Calculated properties

[RPBE//rev-vdW-DF2] the reaction Co(Me-amd)2* → Co(CH3NC(CH2)NCH3)(Me-amd)* + H* on Si-terminated CoSi2(111) precovered with 16.1 Si per nm², 1.49 nm² cell, Me-amd: N,N'-dimethylacetamidinate (remark: the clean surface was searched harder than the layer): transition-state destabilisation relative to the clean surface, both energies referenced to the gas (positive = less stable) = 0.75 eV